Simulation summary

[GGA-PBEsol] orthorhombic PdPtSi2 (Pmn21), uniaxial strain ∥ [100]: +1.6%: V/N = 14.8 Å^3/atom
[Stillinger-Weber (force field)] rhombohedral Zn2SeTe (R3m), uniaxial strain ∥ [0001]: +1% (remark: without LO-TO splitting): highest phonon wavenumber at q = 0 (without LO–TO splitting) = 313 1/cm